PBEsol ΔSCF on r2SCAN+rVV10 geometries predicts that a surface O atom (bonded to H and Si, and to Hf of the adsorbate; 0.2 Å below the adsorbate-free surface's top heavy atom) beside the adsorbed product of the step O-Hf(MeCp)2(OMe)* + O3 → O-Hf(MeCp)(OMe)(MeCpO3)* (earlier: Hf(MeCp)2Me(OMe) binds at O-H and loses Me as CH4) on α-cristobalite SiO₂(101) surface with 4.9 single silanol groups per nm² (areal coverage of 0.61 per square nanometer) (remark: its lab check passed, but had no case like this; the product may have lower forms) has an O 1s binding energy (referenced to the vacuum level of the adsorbate-free surface, calibrated to one measured line) of 538.85 eV and a XPS chemical shift of O 1s from the substrate component of 0.91 eV.
PBEsol ΔSCF on r2SCAN+rVV10 geometries gives a surface O atom (bonded to H and 2 Hf; 0.3 Å below the adsorbate-free surface's top heavy atom) beside intact adsorbed SF6 on hydroxylated monoclinic HfO2(-111), with 2.3 terminal OH and 2.3 bridging OH per nm² (coverage 0.76 per nm²) (remark: its lab check passed, but had no case like this) an O 1s binding energy (referenced to the vacuum level of the adsorbate-free surface, calibrated to one measured line) of 536.34 eV and a XPS chemical shift of O 1s from the substrate component of 1.00 eV.